Computed values

formula; symmetry; case; theory; remark; result
Ga₃B₄P₇; I4̄m2; -3% biaxial strain in the (100) plane; r2SCAN+D4; -; "strain energy E_s 27.36 meV/atom; mean in-plane stress (negative in compression) -10.04 GPa"
Ca₃GeO; Imma; +2.25% biaxial strain in the (001) plane; DFT (PBEsol); -; "strain energy E_s 8.717 meV/atom; mean in-plane stress (negative in compression) 2.929 GPa"
MgTe; Fm-3m; +0.5% biaxial strain in the (001) plane; PET-OMat-S (machine-learned potential); -; "strain energy E_s 0.412 meV/atom; mean in-plane stress (negative in compression) 0.492 GPa"
Mg₂LaHgP₃; P6₃/mmc; +2.4% uniaxial strain along [11-20]; DFT (PBEsol); -; "strain energy E_s 3.736 meV/atom; uniaxial stress σ (positive in tension) 2.373 GPa"
InAl₃P₄; P3m1; +6.75% shear strain between [0001] and [1-100]; r2SCAN meta-GGA; -; "strain energy E_s 11.29 meV/atom; shearing stress 2.454 GPa"
ZrTe; P4/nmm; -1.2% biaxial strain in the (001) plane; rVV10; -; "strain energy E_s 4.460 meV/atom; mean in-plane stress (negative in compression) -2.193 GPa"
α′-Ag₃In; -; +2.25% shear strain between [001] and [110]; PET-MAD-S 1.6 (machine-learned potential); -; "strain energy E_s 0.947 meV/atom; shearing stress 0.716 GPa"
TiCr2; Fd-3m; +1.12% shear strain between [001] and [110]; PET-OMat-S (machine-learned potential); -; "strain energy E_s 0.338 meV/atom; shearing stress 0.742 GPa"
Ca₂Ta₂O₇ (calcium pyrotantalate); Fd3̄m; -4.5% uniaxial strain along [111], other dimensions held; DFT (PBEsol); -; "strain energy E_s 25.91 meV/atom; uniaxial stress σ (positive in tension) -14.70 GPa"
SiGe₄C; P3m1; +2.25% uniaxial strain along [1-100]; PET-MAD-S 1.6 (machine-learned potential); -; "strain energy E_s 3.512 meV/atom; uniaxial stress σ (positive in tension) 2.705 GPa"
TaN (tantalum nitride); I4₁md; +1.6% biaxial strain in the (001) plane; SevenNet-l3i5 (machine-learned potential); -; "strain energy E_s 12.49 meV/atom; mean in-plane stress (negative in compression) 11.24 GPa"
MgZn₂O₃; I4̄m2; +1% biaxial strain in the (001) plane; MS1; -; "strain energy E_s 0.656 meV/atom; mean in-plane stress (negative in compression) 0.848 GPa"
SnSiO₄; I4̄; -3.6% uniaxial strain along [100], other dimensions held; r2SCAN meta-GGA; -; "strain energy E_s 4.116 meV/atom; uniaxial stress σ (positive in tension) -1.638 GPa"
Sn₄TiS₄Se₆; P3m1; +2.25% biaxial strain in the (0001) plane, other dimensions held; rVV10; -; "strain energy E_s 9.982 meV/atom; mean in-plane stress (negative in compression) 2.713 GPa"
6H-SiC; P63mc; -0.5% biaxial strain in the (10-10) plane; r2SCAN meta-GGA; -; "strain energy E_s 0.937 meV/atom; mean in-plane stress (negative in compression) -2.931 GPa"
Cu₂CdHfSe₂Te₂; Fmm2; +1% biaxial strain in the (001) plane; DFT-LDA; -; "strain energy E_s 0.895 meV/atom; mean in-plane stress (negative in compression) 0.586 GPa"
Zr₈AgAuIn₂; C2/m; +2% biaxial strain in the (001) plane; r2SCAN meta-GGA; doubtful; strain energy E_s 5.545 meV/atom
Hf₂N₂Se; P6₃/mmc; +1.5% biaxial strain in the (0001) plane; r2SCAN meta-GGA; -; "strain energy E_s 7.272 meV/atom; mean in-plane stress (negative in compression) 5.070 GPa"
SrRu₂O₆; P3̄1m; +2.25% shear strain between [1-100] and [0001]; DFT-LDA; -; "strain energy E_s 0.935 meV/atom; shearing stress 1.019 GPa"
wurtzite zinc sulfide; P6₃mc; +2% biaxial strain in the (10-10) plane, other dimensions held; Stillinger-Weber (force field); -; "strain energy E_s 7.589 meV/atom; mean in-plane stress (negative in compression) 2.942 GPa"
beta-indium monoselenide; P6₃/mmc; -1% uniaxial strain along [11-20]; r2SCAN+D3(BJ); -; "strain energy E_s 0.570 meV/atom; uniaxial stress σ (positive in tension) -0.619 GPa"
Hg3SSe2; P3m1; -2.4% uniaxial strain along [11-20]; DFT-LDA; -; "strain energy E_s 1.927 meV/atom; uniaxial stress σ (positive in tension) -0.987 GPa"
Ca₃CoC₄; C2/m; +1% biaxial strain in the (100) plane, other dimensions held; PET-OMat-S (machine-learned potential); doubtful: it relaxed to a cell whose proportions differ from the given one's by over 8%; "strain energy E_s 1.368 meV/atom; mean in-plane stress (negative in compression) 1.358 GPa"
Sc₃AsS₂Se₄; Cm; +2.25% uniaxial strain along [010], other dimensions held; DFT-LDA; -; "strain energy E_s 3.986 meV/atom; uniaxial stress σ (positive in tension) 2.605 GPa"
MgScNO; P4/mmm; +1.2% uniaxial strain along [001]; DFT (PBEsol); -; "strain energy E_s 1.274 meV/atom; uniaxial stress σ (positive in tension) 3.431 GPa"
Sc2FeRuIn2; Amm2; +2.4% uniaxial strain along [100]; MACE-MPA-0 (machine-learned potential); -; "strain energy E_s 4.427 meV/atom; uniaxial stress σ (positive in tension) 3.280 GPa"
Al2NP; Pmn21; +3% biaxial strain in the (001) plane, other dimensions held; PET-OMAD-S (machine-learned potential); -; "strain energy E_s 24.42 meV/atom; mean in-plane stress (negative in compression) 8.408 GPa"
HgTl₂PbBr₄; C2/m; -2.25% biaxial strain in the (010) plane; DFT (PBEsol); -; "strain energy E_s 2.568 meV/atom; mean in-plane stress (negative in compression) -0.568 GPa"
GaAlPAs; R3m; -2% uniaxial strain along [0001]; GFN1-xTB (tight binding); -; "strain energy E_s 3.077 meV/atom; uniaxial stress σ (positive in tension) -2.232 GPa"
BaYSe₂F; P4/mmm; -2% biaxial strain in the (001) plane; BEEF-vdW; -; "strain energy E_s 10.33 meV/atom; mean in-plane stress (negative in compression) -3.006 GPa"
Na₂TlInBr₄; P2/m; +3% uniaxial strain along [100]; DFT (PBEsol); -; "strain energy E_s 1.289 meV/atom; uniaxial stress σ (positive in tension) 0.461 GPa"
Ba₂HfZrO₆; P4/mmm; -2.4% biaxial strain in the (001) plane, other dimensions held; r2SCAN meta-GGA; -; "strain energy E_s 24.87 meV/atom; mean in-plane stress (negative in compression) -11.78 GPa"